- Li2ZrMoO4 (space group P-6m2): DFT-PBEsol ρ 5.609 g/cm^3, average distance from each atom to its closest neighbor 2.065 Å, lattice constant a 2.936 Å, c-axis lattice parameter 10.51 Å, ⟨d$_{NN}$⟩ (Zr site, 6-fold coordination) 2.199 Å
- Li$_2$TlSe$_2$ (space group I4/mmm): DFT-r2SCAN ρ 5.646 g/cm^3, average distance from each atom to its closest neighbor 2.752 Å, lattice constant a 4.424 Å, c-axis lattice parameter 11.31 Å, ⟨d$_{NN}$⟩ (Li site, 8-fold coordination) 2.849 Å
- TaNbN2 (space group C2): DFT-PBE ρ 11.45 g/cm^3, average distance from each atom to its closest neighbor 2.219 Å, lattice constant a 4.121 Å, b 10.31 Å, c-axis lattice parameter 6.515 Å, β (conventional cell) 108.4 °
- MgAgP (space group Pnma): DFT-PBE ρ 5.096 g/cm^3, average distance from each atom to its closest neighbor 2.575 Å, lattice constant a 6.843 Å, b 3.990 Å, c-axis lattice parameter 7.788 Å, ⟨d$_{NN}$⟩ (Ag site, 4-fold coordination) 2.654 Å
- RuCr$_2$Pd (space group P4/mmm): DFT-PBEsol ρ 9.626 g/cm^3, average distance from each atom to its closest neighbor 2.584 Å, lattice constant a 3.040 Å, c-axis lattice parameter 5.815 Å, ⟨d$_{NN}$⟩ (Cr site, 14-fold coordination) 2.767 Å
- rock-salt ScBi (space group Fm-3m): DFT-r2SCAN ρ 7.755 g/cm^3, average distance from each atom to its closest neighbor 3.007 Å, lattice constant a 6.014 Å, ⟨d$_{NN}$⟩ (Bi site, 6-fold coordination) 3.007 Å; vs measured: a = 5.954 Å (NaCl type, X-ray diffraction)
- ordered InSb$_{0.25}$P$_{0.75}$ (space group P$\bar{4}$3m), (001) biaxial strain, ε = +0.8%: DFT (LDA) ρ 5.170 g/cm^3, average distance from each atom to its closest neighbor 2.581 Å, d$_{min}$(Sb–first shell) 2.724 Å, longest Sb–X distance (X = first-shell neighbor) 2.724 Å, strain perpendicular to the (001) plane -0.939 %
- Sn3N4 (space group P31c): DFT-r2SCAN ρ 5.774 g/cm^3, average distance from each atom to its closest neighbor 2.031 Å, lattice constant a 9.116 Å, c-axis lattice parameter 6.589 Å, ⟨d$_{NN}$⟩ (Sn site, 4-fold coordination) 2.042 Å; vs measured: Sn3N4 (γ, spinel, Fd-3m): density 7.42 g/cm³
- Sc3B5N8 (space group Pmm2): rev-vdW-DF2 ρ 3.150 g/cm^3, average distance from each atom to its closest neighbor 1.554 Å, lattice constant a 5.152 Å, b 5.422 Å, c-axis lattice parameter 5.680 Å, ⟨d$_{NN}$⟩ (Sc site, 3-fold coordination) 2.030 Å
- ZrSi$_3$C$_4$ (space group R3m): DFT-PBEsol ρ 3.967 g/cm^3, average distance from each atom to its closest neighbor 1.924 Å, lattice constant a 3.176 Å, c-axis lattice parameter 32.13 Å, ⟨d$_{NN}$⟩ (Zr site, 4-fold coordination) 2.126 Å
- Ag$_6$CS (space group P$\bar{6}$m2): DFT-PBEsol ρ 8.826 g/cm^3, average distance from each atom to its closest neighbor 2.421 Å, lattice constant a 4.415 Å, c-axis lattice parameter 7.706 Å, mean distance between the Ag site and its first-shell neighbors 2.719 Å
- Cu$_2$SnS$_3$ (space group Cm), Cm-type ordering: DFT-PBEsol ρ 4.818 g/cm^3, average distance from each atom to its closest neighbor 2.290 Å, lattice constant a 6.616 Å, b 11.44 Å, c-axis lattice parameter 6.596 Å, β (conventional cell) 109.3 °; vs measured: Cu2SnS3 (cubic, F-43m): density 4.69 g/cm³ (X-ray density)